First-principles data

compound & space group & case & functional & theoretical direct band gap [eV] \\
\hline
MgZn4Se3Te2 & R3m & +1% biaxial strain in the (0001) plane & RS-DDH+SOC & 1.345 \\
Rb2OsO2F4 & C2/m & - & HSE06 hybrid DFT & 3.181 \\